Calculated properties

Crystal; Symmetry; Case; Functional; Result; experiment
Ta2Te9; P-1; -; AMSET without the carriers' screening of phonons (r2SCAN's bands fitted to HSE06's, with spin-orbit coupling); "n-type carrier mobility at 300 K computed with AMSET 29 cm²/Vs; n-type PF_max at 300 K calculated with AMSET 13.3 μW/(cm K²); AMSET thermopower at n = 10¹⁹ cm⁻³ and T = 300 K -400 μV K⁻¹; peak dimensionless figure of merit for electron carriers at 300 K with an assumed phonon thermal conductivity κph 0.33; AMSET electron mobility along the second-best axis at 300 K 16 cm²/Vs; electron POP scattering rate at 300 K (undoped crystal) 43.2 per ps"; -
PbSc2Te4; C2/m; temperature: 300, carriers: electrons, doping: 19; AMSET, without screening, in r2SCAN with spin-orbit coupling; "n-type carrier mobility at 300 K computed with AMSET 63 cm²/Vs; AMSET thermopower at n = 10¹⁹ cm⁻³ and T = 300 K -271 μV K⁻¹; n-type PF_max at 300 K calculated with AMSET 11.4 μW/(cm K²)"; -
orthorhombic perovskite strontium stannate; Pnma; temperature: 300, carriers: electrons, doping: 19; AMSET in r2SCAN with spin-orbit coupling; "n-type carrier mobility at 300 K computed with AMSET 76 cm²/Vs; AMSET thermopower at n = 10¹⁹ cm⁻³ and T = 300 K -139 μV K⁻¹; n-type PF_max at 300 K calculated with AMSET 3.1 μW/(cm K²)"; electron mobility 55 cm²/(V s) (n-type)
Cd2TeSe; P-4m2; temperature: 300, bands: hse06, carriers: electrons, doping: 19; AMSET (r2SCAN's bands fitted to HSE06's, with spin-orbit coupling); "n-type carrier mobility at 300 K computed with AMSET 520 cm²/Vs; AMSET electron mobility along the second-best axis at 300 K 515 cm²/Vs; relative contribution of polar optical phonons to electron scattering in the pure crystal at 300 K 97 %; electron POP scattering rate at 300 K (undoped crystal) 29.9 per ps; electron mobility at n = 10¹⁹ cm⁻³ and 300 K (AMSET) 523 cm²/Vs; σ (AMSET, ne = 10¹⁹ cm⁻³, T = 300 K) 838 S/cm"; -
orthorhombic zinc tin nitride; Pna21; -; AMSET without the carriers' screening of phonons (r2SCAN's bands fitted to HSE06's, with spin-orbit coupling); "n-type carrier mobility at 300 K computed with AMSET 2114 cm²/Vs; n-type PF_max at 300 K calculated with AMSET 5.2 μW/(cm K²); AMSET thermopower at n = 10¹⁹ cm⁻³ and T = 300 K -72 μV K⁻¹; peak dimensionless figure of merit for electron carriers at 300 K with an assumed phonon thermal conductivity κph 0.15; AMSET electron mobility along the second-best axis at 300 K 2077 cm²/Vs; electron POP scattering rate at 300 K (undoped crystal) 5.1 per ps"; ZnSnN2 (amorphous): electron mobility 5.54 cm²/(V s) (nanostructure, film, 8.4e+18 carriers per cm³, Hall mobility, n-type, annealed at 350 °C, X-ray amorphous, nanocrystalline, Hall effect)
AgGaTe2; I-42d; temperature: 300, bands: hse06, carriers: electrons, doping: 19; AMSET without the carriers' screening of phonons (r2SCAN's bands fitted to HSE06's, with spin-orbit coupling); "n-type carrier mobility at 300 K computed with AMSET 1390 cm²/Vs; AMSET electron mobility along the second-best axis at 300 K 1313 cm²/Vs; relative contribution of polar optical phonons to electron scattering in the pure crystal at 300 K 94 %; electron POP scattering rate at 300 K (undoped crystal) 11.2 per ps; electron mobility at n = 10¹⁹ cm⁻³ and 300 K (AMSET) 488 cm²/Vs; σ (AMSET, ne = 10¹⁹ cm⁻³, T = 300 K) 782 S/cm"; -
Ag2ZnSnS4; I-42m; -; AMSET without the carriers' screening of phonons (r2SCAN's bands fitted to HSE06's, with spin-orbit coupling); "n-type carrier mobility at 300 K computed with AMSET 342 cm²/Vs; n-type PF_max at 300 K calculated with AMSET 3.4 μW/(cm K²); AMSET thermopower at n = 10¹⁹ cm⁻³ and T = 300 K -116 μV K⁻¹; peak dimensionless figure of merit for electron carriers at 300 K with an assumed phonon thermal conductivity κph 0.09; AMSET electron mobility along the second-best axis at 300 K 361 cm²/Vs; electron POP scattering rate at 300 K (undoped crystal) 23.1 per ps"; -
ilmenite-type lithium metaarsenate; -; temperature: 300, carriers: electrons, doping: 19; AMSET in r2SCAN with spin-orbit coupling; "n-type carrier mobility at 300 K computed with AMSET 86 cm²/Vs; AMSET thermopower at n = 10¹⁹ cm⁻³ and T = 300 K -193 μV K⁻¹; n-type PF_max at 300 K calculated with AMSET 3.6 μW/(cm K²)"; -